First-principles data

With r²SCAN, we obtain for Ti2TaZn in P4/mmm a bare Drude plasma energy of 3.07 eV, a minimum unscreened plasma energy over polarizations of 1.64 eV, a lowest plasmon energy of 14.64 eV, a solar absorptance of an opaque sample of 45 %, a visible light transmission (VLT) through a 10 nm film of 20 % and a hyperbolic window width of 0.00 eV.